Computed values

Calculations on a silicon atom occupying an oxygen lattice site (next to 1 Ir) in Ba₂IrO₄ (I4/mmm) (1/20 substitution) with r²SCAN yield a density of states N(E) averaged over approximately EF ± 0.4 eV of 0.483 states/eV per atom.

Calculations on Hf₆Re₂WPt₃ (Cmmm) with r²SCAN yield a density of states N(E) averaged over approximately EF ± 0.4 eV of 0.486 states/eV per atom, a Voigt–Reuss–Hill shear modulus of 81.83 GPa, a Young's modulus (Voigt–Reuss–Hill average) of 216.2 GPa, a formation energy referenced to the P4/mmm phases of Hf₂RePt and Hf₂WPt of -1.436 meV/atom, a νH of 0.321 and a speed of sound (longitudinal, polycrystalline) of 4.251 km s⁻¹.

Calculations on Mg₇Ga₄ (P6̄m2) with r²SCAN yield a density of states N(E) averaged over approximately EF ± 0.4 eV of 0.279 states/eV per atom.

With BEEF-vdW, we obtain for a niobium atom occupying a tantalum lattice site in a sheet of Hf₂TaSSe₅ (1/5 substitution) (remark: doubtful: the cells may differ in a second way, such as a distortion that only some of them made, so their differences needn't come from the stated change) a density of states N(E) averaged over approximately EF ± 0.4 eV of 0.318 states/eV per atom.

Calculations on La₂Ru₃Ni (R3̄m) with HSEsol yield a density of states N(E) averaged over approximately EF ± 0.4 eV of 0.494 states/eV per atom.

Calculations on BaCoTaO₅ (C2/c) with vdW-DF-C09 yield a density of states N(E) averaged over approximately EF ± 0.4 eV of 0.344 states/eV per atom, a degree of spin polarisation around EF of -94.92 % and a largest on-site spin moment of 2.811 Bohr magnetons.

Calculations on a chlorine atom occupying a tellurium lattice site (site 2 of 2) in Pd₁₃Te₃ (Fd3̄m) (1/6 substitution) with r²SCAN yield a density of states N(E) averaged over approximately EF ± 0.4 eV of 0.592 states/eV per atom.

With GGA-PBEsol, we obtain for a bismuth atom occupying a tin lattice site (site 6 of 6) in Sn₆CGe₅ (P1) (1/12 substitution) a density of states N(E) averaged over approximately EF ± 0.4 eV of 0.220 states/eV per atom.

Calculations on a silicon atom occupying a germanium lattice site in TiCu₂Ge (P4/mmm) (doped with 12.5% silicon) with HSE yield a density of states N(E) averaged over approximately EF ± 0.4 eV of 0.305 states/eV per atom.

With HSE, we obtain for a neutral aluminum vacancy in Mg₃ZnAl₃Ge₂ (P31m) (cell size N_atoms = 27) a density of states N(E) averaged over approximately EF ± 0.4 eV of 0.229 states/eV per atom.

With r²SCAN, we obtain for a gold atom occupying a palladium lattice site in Pd₂B (Pnnm) (1/16 substitution) a density of states N(E) averaged over approximately EF ± 0.4 eV of 0.249 states/eV per atom.

With GGA-PBEsol, we obtain for RhCo3Ni2 (Pm) (remark: doubtful: it relaxed to a cell whose proportions differ from the given one's by over 8%) a density of states N(E) averaged over approximately EF ± 0.4 eV of 1.118 states/eV per atom, a degree of spin polarisation around EF of -43.19 % and a largest on-site spin moment of 1.806 Bohr magnetons.